Computed values

CCSD(T)//ωB97X-D3(BJ) predicts that the gas-phase dissociative ionization e⁻ + SiH2(NMe3) → SiH(NMe3) + H⁺ + 2 e⁻ (remark: not checked against measurements) has a thermochemical threshold energy at 0 K of 16.93 eV.

HSE06 ΔSCF on r²SCAN geometries gives an In atom (with a share of the trapped electrons; neighbours O at 2.08, 2.09, 2.24 and 2.29 Å; nearest metal Zn at 2.58 Å; 1.68 Å from the defect) at an O vacancy (charge 0; the missing O was bonded to 3 In and 1 Zn; nearest metals In at 1.7 Å, Zn at 1.8 Å, In at 2.2 Å, In at 3.0 Å and In at 3.3 Å) in amorphous In-Zn oxide (In:Zn = 2:1) (remark: not checked against measurements; a learned potential made the glass; it may ionize in a larger cell) a core-level In 3d binding-energy shift (relative to its element's mean in the defect-free film) of -1.11 eV.